First-principles data

According to r2SCAN+rVV10, CsMnZrS3 (Cmcm) has a sulfur 3p band centre (filled states only, Fermi level at zero) of -4.23 eV.

According to r2SCAN+rVV10, monoclinic HfTaTe4 (P2/m, no. 10) has a tellurium 5p band centre (filled states only, Fermi level at zero) of -3.16 eV.

At the r²SCAN level, orthorhombic La2AgMnSe5 (Cmcm, no. 63) shows a manganese 3d band centre (filled states only, Fermi level at zero) of -3.43 eV, a 4p-projected electron count per Se site in the occupied bands of 4.7 and a selenium 4p band centre (filled states only, Fermi level at zero) of -3.01 eV.

According to r²SCAN, monoclinic Y2MoCrC3 (Cm, no. 8) has a carbon 2p band centre (filled states only, Fermi level at zero) of -3.57 eV.

At the r²SCAN level, monoclinic Nb4Cr2C3P3 (C2/c, no. 15) shows a phosphorus 3p band centre (filled states only, Fermi level at zero) of -4.18 eV.

At the r2SCAN+rVV10 level, orthorhombic BaLa2CuS4 (Cmcm, no. 63) shows a copper 3d band centre (filled states only, Fermi level at zero) of -3.87 eV, a 3p-projected electron count per S site in the occupied bands of 4.8 and a sulfur 3p band centre (filled states only, Fermi level at zero) of -4.80 eV.

According to r²SCAN, tetragonal HfGeSe (P4/nmm, no. 129) has a selenium 4p band centre (filled states only, Fermi level at zero) of -4.63 eV.

At the r2SCAN+rVV10 level, orthorhombic Ca2GaBi2 (Cmc2_1, no. 36) shows a bismuth 6p band centre (filled states only, Fermi level at zero) of -2.79 eV.